{"compound": "diamond cubic silicon", "system": "Sb_Si–V_Si complex, charge -2, spin 1/2, about D3d symmetry, nucleus: Si with 4 Si at 2.36 to 2.39 Å, 2.39 Å from the atom with the most spin, mean of 6 alike", "method": "DD-PBE0 on HSE06 geometries", "remark": "probably depends on the cell's size; sensitive to the k-mesh; rough, as it's sensitive to the k-mesh; the isotropic part lacks core polarization", "²⁹Si a_iso [MHz]": -9.71, "axial spin-dipolar term b of the ²⁹Si A-tensor (A∥ = a_iso + 2b) [MHz]": -2.47}
{"compound": "4H-silicon carbide", "system": "B_C–F_C complex, 4H polytype, charge +1, spin 1/2, on the quasi-cubic site of C and the quasi-cubic site of C, about C1 symmetry, nucleus: Si with 2 C at 1.83 to 1.84 Å and 1 B at 1.87 Å, 3.42 Å from the atom with the most spin", "method": "PBEsol on HSE06 geometries", "remark": "this charge is never the stable one; the isotropic part lacks core polarization", "²⁹Si a_iso [MHz]": -32.4, "axial spin-dipolar term b of the ²⁹Si A-tensor (A∥ = a_iso + 2b) [MHz]": -16.8}
{"compound": "β-silicon nitride", "system": "Sb_N, charge -3, spin 1/2, on the N site with 3 Si at a mean 1.74 Å, about C1 symmetry, nucleus: Si with 3 N at 1.82 to 1.84 Å and 1 Si at 2.40 Å, 3.04 Å from the atom with the most spin", "method": "HSE06", "remark": "this charge is never the stable one; the isotropic part lacks core polarization", "²⁹Si a_iso [MHz]": -34.8, "axial spin-dipolar term b of the ²⁹Si A-tensor (A∥ = a_iso + 2b) [MHz]": -10.2}